DFT results

| formula | space group | system | method | remark | result |
|---|---|---|---|---|---|
| m-ZrO₂ (001) slab in vacuum (P21/c, 6 cation layers) | - | bare 2×1 supercell of 54 Å² with 2 Lu substituting for Zr and 1 O vacancy, dopants in cation layer 2 from the surface | LDA on r2SCAN+rVV10 geometries | not checked against measurements; includes a move of the O vacancy to the surface | Lu substitution energy, bixbyite-structure Lu₂O₃ consumed and monoclinic ZrO₂ produced 0.048 eV per Lu; doping-induced shift of the dopant-side vacuum level relative to the far-side vacuum level -1.31 eV |
| amorphous In-Ga oxide (In:Ga = 2:1) | - | In atom (bonded to 6 O; 3.70 Å from the defect) at an O vacancy with one H 4.4 Å away (charge +1; as H on metal; the missing O was bonded to 1 In and 2 Ga; the metals nearest to the vacant site are Ga at 2.1 Å, Ga at 2.5 Å, In at 2.7 Å, In at 3.1 Å and Ga at 3.2 Å) | HSE06 on r2SCAN geometries | such values missed their lab check, which had only other elements; a learned potential made the glass | quadrupole coupling constant C_Q of ¹¹⁵In -130 MHz |
| the reaction BH2OC(CH3)(CHC(CH3)(O))* → BHOC(CH3)(CHC(CH3)(O))* + H* on Ru(10-11) | - | - | rev-vdW-DF2 | this method missed its lab check; a lower, chelated state may have been missed; further bonds break past the saddle; the top lies below the separated reactants or products | E_a from the adsorbed reactant -0.04 eV |
| a free-standing (101) film of 6 cation layers cut from tetragonal (P42/nmc) ZrO2 | - | indexed on a 3.6 × 3.6 × 5.2 Å cell, bare, doped with 2 Ga for Zr and 1 O vacancy per 45 Å² cell, dopants in the outermost cation layer | PBEsol on r2SCAN+rVV10 geometries | not checked against measurements | Ga incorporation energy per Ga (β-Ga₂O₃ in, monoclinic ZrO₂ out) 0.304 eV per Ga; doping-induced shift of the dopant-side vacuum level relative to the far-side vacuum level 0.13 eV |
| O vacancy with 2 N in place of 2 O beside it near the interface of orthorhombic HfO2(100) on amorphous SiO2 | - | 0.3 Å from interface 1, on the orthorhombic HfO₂ side | HSE06 | one site in one model; a lower electronic state wasn't relaxed; includes a wider rearrangement of the stack; this method missed its lab check | ε(+4/+3) − E_VBM (orthorhombic HfO₂) 0.60 eV |
| AlH(iPr-amd) adsorbed on Al/Cu-terminated η2-CuAl(001) (axes b < c < a) | - | iPr-amd: N,N'-diisopropylacetamidinate | RPBE//rev-vdW-DF2 | the same calculation in rev-vdW-DF2 missed its lab check | E_form using solid Al and CH₄, NH₃ and H₂ gases as references 7.90 eV |
| 4H-SiC | #186 | vanadium-on-Si substitution, 4H polytype, charge -1, spin 1, on the quasi-cubic site of Si, about C3v symmetry, nucleus: V with 4 C at 2.02 to 2.06 Å, part of the defect and with the most spin | DD-PBE0 on HSE06 geometries | - | Voronoi spin population of the atom 1.832 electrons |
| amorphous In-Ga-Zn oxide (In:Ga:Zn = 3:1:1) | - | Ga atom (bonded to 4 O at 1.82 to 1.87 Å), defect-free, quenched sample 6 | r2SCAN | such values missed their lab check; a learned potential made the glass | nuclear quadrupole coupling constant C_Q of ⁷¹Ga 16.1 MHz; quadrupolar asymmetry 0.18 |